Compound, Space group, Functional, DOS at the Fermi level (SOC included) [per eV per atom]
Ba2CaPd3Sb4, P-4m2, r2SCAN+rVV10, 0.42